Calculated properties

We ran PET-OMat-S (machine-learned potential) on SnSi3Ge4 (space group Pmm2, #25) ((001) biaxial strain, ε = +1%) (remark: without LO-TO splitting) and found that its top zone-centre optical mode is 383 cm^-1.